First-principles data

Compound & Space group & System & Theory & Result \\
\hline
LaAg2AlPb & I4mm & I4mm order with 100% unlike pairs & DFT-r2SCAN & density of electronic states g(E) within roughly 0.4 eV on either side of the Fermi level 0.382 states/eV per atom \\
Pt9AuSn2 & P4/mmm & +2% biaxial strain in the (001) plane & DFT-r2SCAN & density of electronic states g(E) within roughly 0.4 eV on either side of the Fermi level 0.782 states/eV per atom; average in-plane stress (σ_xx + σ_yy)/2 (tensile > 0) 3.054 GPa \\